[PBEsol] rock-salt ZrN (Fm-3m), Ag migration by the vacancy mechanism, path: the lowest for long-range travel, on Zr's site, paired with a vacancy of Zr (remark: a rival form or path lies close; it may have changed its form; not checked against measurements): minimum hopping barrier among orientations at ε_biaxial = -2% in the (001) plane = 3.755 eV, diffusion barrier for the most favourable orientation under uniaxial [100] loading, strain -1% = 3.527 eV
[r2SCAN] BN (No. 216), interstitial vanadium diffusion, path: the lowest for long-range travel, charge +2 (remark: a change of spin could lower the barrier; a rival form or path lies close; a doubtful electronic state; it may have changed its form; not checked against measurements): minimum hopping barrier among orientations at ε_biaxial = -2% in the (001) plane = 1.974 eV, diffusion barrier for the most favourable orientation under uniaxial [110] loading, strain +1% = 2.268 eV